| Formula | Space group | Method | Remark | Result |
|---|---|---|---|---|
| VBrCl₂ | P-1 | r²SCAN+U | - | formation energy -1.3 eV/atom |
| PrZn₂ | Imma | DFT (PBE) | 4f levels left out | computed band gap 0.0 eV |
| cadmium zirconate | R3c | DFT (r2SCAN) | - | shear modulus 71 GPa; Young's modulus 189 GPa |
| K₂TaWO₆ | I4/mmm | DFT (r2SCAN) | - | density 7.23 g/cm³; energy above competing phases 13 meV/atom; cohesive energy 6.08 eV/atom; states at Fermi level 0.17 per eV per atom |